Calculations on a surface Al atom (bonded to 8 Al, and to Co of the adsorbate; 0.2 Å above the adsorbate-free surface's top heavy atom) beside the adsorbed product of the step CoCp2 → Co(C5H5)* + C5H5* on bare Al(111) surface (coverage 0.91 per nm²) with r2SCAN+rVV10 (remark: the product may have lower forms) yield a shortest bond length Al-Al of 2.75 Å, a longest bond length Al-Al of 2.96 Å and a bond length Al-Co (to the adsorbate) of 2.65 Å.